With OFR2, we obtain for Co4CN [Fdd2] a N(E) within ~0.4 eV of EF of 0.952 states/eV per atom.
Calculations on Ni8Zr7Ti [I4/mmm] with GGA-PBEsol yield a N(E) within ~0.4 eV of EF of 1.049 states/eV per atom, a spin polarisation in the vicinity of the Fermi level of 0.72 %, a maximum local spin moment of 0.689 Bohr magnetons and an excess enthalpy over a mechanical mixture of I4/mmm NiTi and I4/mmm NiZr of 18.98 meV/atom.